Within HSE06, AgPtCu [P4/nmm] (on the lattice of CoPtCu) is found to have a softest optical mode frequency at q = 0 (negative if unstable) of 76.61 cm-1.

hafnium(IV) nitride [C2/m] (-0.75% biaxial strain in the (001) plane) was studied in HSE12s, where its calculated electronic band gap equals 1.92 eV. In the lab, unstrained Hf3N4 (cubic (c-Hf3N4), I-43d) shows a band gap of 1.8 eV.

Co$_3$Fe$_2$Ge [P$\bar{3}$m1] was studied in r2SCAN, where its atomic volume equals 11.6 A^3/atom.

cobalt digermanide [Cmce] was studied in PET-OMat-S (machine-learned potential), where its softest optical mode frequency at q = 0 (negative if unstable) equals 106.7 cm-1.

Within MACE-MPA-0 (machine-learned potential), Pb$_2$Ge$_3$C [Cm] (at 6 GPa) is found to have an atomic volume of 22.3 A^3/atom.

Within r2SCAN, PbSi$_7$C$_2$Ge$_6$ [Imm2] (+0.8% uniaxial strain along [001]) (remark: without LO-TO splitting) is found to have a highest optical phonon frequency at Γ of 629 cm-1.

Sc4InN5 [Immm] was studied in r2SCAN+D3(BJ), where its effective mass of electrons equals 0.34 m_e.

LiTaF6 [Fm-3m] was studied in PBEsol, where its E$_f$ equals -3.25 eV/atom.

Within LDA, Al$_3$ZnBa [I$\bar{4}$m2] is found to have a D(E) averaged from about 0.2 eV below to about 0.2 eV above E$_F$ of 0.325 states/eV per atom.

Within PBEsol, CdZnHgSe$_3$ [Cc] (+2% uniaxial strain along [010], other dimensions held) (remark: without LO-TO splitting) is found to have a highest optical phonon frequency at Γ of 202 cm-1.

silicon phosphide [C2/m] (-1.5% uniaxial strain along [010]) was studied in HSE06+D3(BJ), where its softest optical mode frequency at q = 0 (negative if unstable) equals 100.9 cm-1.

YMnSi [P4/nmm] was studied in rSCAN, where its D(E) averaged from about 0.2 eV below to about 0.2 eV above E$_F$ equals 0.484 states/eV per atom, its spin polarisation near the Fermi level equals -65.29 % and its largest local magnetic moment (spin contribution) equals 2.555 μ_B.